Simulation summary

## AlMe3 adsorbed on hydroxylated hexagonal La2O3(0001), with 10.0 OH per nm², coverage 0.83 per nm², intact
HSE06-D3//r2SCAN+rVV10 results
remark: not checked against measurements; one of several forms of this termination; counts from the monomer, though the vapour can be largely dimers; the surface is metastable, as it has a lower form; a bond of the surface opens
adsorption energy (negative if bound): -2.41 eV

## the reaction CCH2CHC* + O* → CCHCHC* + OH* on Ru(0001)
harmonic transition-state theory on optB88-vdW//rev-vdW-DF2 results
remark: the same calculation in rev-vdW-DF2 missed its lab check on barriers
log10 of the forward rate constant in s⁻¹ (200 °C, per site at unit coverages): -2.8
log10 of the forward rate constant in s⁻¹ (300 °C, per site at unit coverages): 0.0
log10 of the forward rate constant in s⁻¹ (400 °C, per site at unit coverages): 2.0
log10 of the backward rate constant in s⁻¹ (300 °C, per site at unit coverages): 2.4